First-principles data

Task: estimate the r2SCAN+rVV10//rev-vdW-DF2 result for CH₃OH* → CH₃* + OH* on the Ru(0001) surface with 1.3 (Cp) nm⁻² preadsorbed (surface cell area 1.59 nm²) (remark: not checked against measurements).
Answer: reaction energy (each species adsorbed separately) -1.09 eV

Task: estimate the HSE06-D3(BJ)//r2SCAN+rVV10 result for the etch step (*Si)2(*SiH)SiH + H(g) → (*Si)(*SiH)SiH2 + *Si• (H• breaking the Si-Si back bond; biaxially strained by +2%) on H-Si(100) surface (2×1, 1 H on each dimer atom) (1.23 nm² surface cell) (remark: not checked against measurements).
Answer: reaction energy (from the separated reactants to the product) -0.99 eV

Task: estimate the RPBE//rev-vdW-DF2 result for the reaction CH2CC* → CHCC* + H* on Al/Ru-terminated RuAl(110) (remark: not checked against measurements).
Answer: reaction energy (each species adsorbed separately) -0.06 eV

Q: What does HSE06-D3(BJ)//r2SCAN+rVV10 with a CCSD(T) cluster correction give for the reaction SiH3* → SiH2* + H* (decomposition of an adsorbed fragment; the group's H moves to a surface C atom that is bonded to its site) at two bonded surface atoms (C-SiH3 and bare C) on otherwise hydrogen-covered diamond (110) surface (1.07 nm² supercell) (remark: not checked against measurements; the reference surface relaxed to a lower form)?
A: The reaction energy is -0.22 eV.

Q: What does optB88-vdW//rev-vdW-DF2 give for the decomposition of surface-bound NH₃ to surface-bound NH₂ and H on Mo(321) with 3.0 coadsorbed (CH₃)₃CN per nm² (surface cell area 1.67 nm²) (remark: not checked against measurements; the layer rearranges into a lower form than its reference; the layer has a lower arrangement that the search missed; the search may have missed a lower arrangement of the layer)?
A: The reaction energy (each species adsorbed separately) is -1.36 eV.

Q: What does r2SCAN+rVV10//rev-vdW-DF2 give for the reaction Al(N(CH3)2)F2* → Al(N(CH3)2)F* + F* on Al-terminated D023-ZrAl3(110) (remark: this method puts whole depositions too far uphill)?
A: The reaction energy (each species adsorbed separately) is 0.32 eV.

Task: estimate the r2SCAN on r2SCAN+rVV10 geometries result for the reaction Si-H + HBr → Si-Br + H2 of one molecule with one Si-H bond in Si₄₆N₃₂C₂₆H₂₈ model of a-SiCN:H at 21 at% H (lowest identified by screening such bonds) (remark: the same calculation in r2SCAN+rVV10 missed its lab check on reaction energies; the glass is a bond-switching model; this glass's gap and easiest reactions may be those of defects).
Answer: reaction energy (from the free gas and the empty glass, with the by-product removed to the gas, negative if favourable) -0.91 eV

Task: estimate the rev-vdW-DF2 result for the reaction Ti(cyclo[CCHCHCHCH])(CH3)2(Cp)* → Ti(CH3)2(Cp)* + cyclo[CCHCHCHCH]* on Si-terminated TiSi(210) (axes b < c < a) (remark: this method puts whole depositions too far uphill; an adsorbate's ring lies on the surface, and has nearly left its metal).
Answer: reaction energy (each species adsorbed separately) -0.74 eV

Q: What does r2SCAN+rVV10 give for the reaction GaCl3(g) → GaCl2* + Cl* (dissociative adsorption; GaCl2 goes to the P atom and Cl to the In atom) at two bonded surface atoms (bare In and bare P) on clean InP(111)A-2×2 (1.80 nm² cell) (remark: not checked against measurements; other bonds change too)?
A: The reaction energy (from the separated reactants to the product) is -2.89 eV.

Task: estimate the RPBE//rev-vdW-DF2 result for the reaction HfHCpCl* → HfHCl* + (Cp)* on Hf/N-terminated HfN(100) (remark: this method puts whole depositions too far uphill).
Answer: reaction energy (each species adsorbed separately) 1.06 eV

Task: estimate the r2SCAN+rVV10//rev-vdW-DF2 result for the decomposition of adsorbed CoH(PF₃)₄ to adsorbed CoH(PF₃)₃ and PF₃ over Co/Si-terminated CoSi(100) with 15.4 preadsorbed silicon atoms per square nanometer (surface cell area 1.56 nm²) (remark: this method puts whole depositions too far uphill; the layer is metastable; the slab's lower magnetic state isn't used).
Answer: reaction energy (each species adsorbed separately) -0.43 eV

Q: What does r2SCAN+rVV10//rev-vdW-DF2 give for SiCl₃OH* → SiCl₂OH* + Cl* on the Mo/Si-terminated (110) surface of tetragonal MoSi₂ (remark: not checked against measurements)?
A: The reaction energy (each species adsorbed separately) is -0.39 eV.